Calculated properties

reactant complex (RC) for the insertion reaction Nb(CH3)3Cl2 + SiCl2 → Nb(SiCl3)(CH3)3Cl in the gas phase, singlet by ωB97X-D3(BJ) -> Nb–Cl distance (bond broken in the reaction) 2.72 Å, Mayer bond order of the Nb–Cl bond broken in the reaction 0.47, r(Nb–Si) for the bond made in the reaction 3.33 Å, Mayer bond order (MBO) of the Nb–Si bond created during the reaction 0.05, r(Si–Cl) for the bond made in the reaction 2.21 Å, Mayer bond order (MBO) of the Si–Cl bond created during the reaction 0.84